Simulation summary

We ran HSE06 on ZnGa2Se4 (P-42m) (on the lattice of ZnIn2Se4) and found that its theoretical E$_{gap}$ is 1.55 eV. Experiment gives unstrained ZnGa2Se4 (phase not stated) a band gap of 2.2 eV (298 K, approximate; structure uncertain).
When GaAl$_{2}$BN$_{4}$ (No. 121) (-3% equibiaxial strain in (001), other strain components zero) is calculated with HSE06, the theoretical E$_{gap}$ is 4.52 eV.
When Mg2GaPN4 (Pmn21) (-0.8% biaxial strain in the (001) plane) is calculated with HSE06, the theoretical E$_{gap}$ is 4.16 eV.
When CrFeCoSi (No. 216) is calculated with r2SCAN-L (remark: doubtful), the theoretical E$_{gap}$ is 0.00 eV.
We ran r2SCAN on Li2S (Pnma) and found that its theoretical E$_{gap}$ is 4.54 eV.
We ran HSE06 on pyrite-type PdN2 (Pa-3) and found that its theoretical E$_{gap}$ is 0.51 eV.
We ran r2SCAN on Al$_{4}$CO$_{4}$ (No. 36) (+1% (001) biaxial strain) and found that its theoretical E$_{gap}$ is 4.32 eV.
We ran HSE06 on Pb$_{2}$SnSTe$_{2}$ (No. 44) and found that its theoretical E$_{gap}$ is 0.52 eV.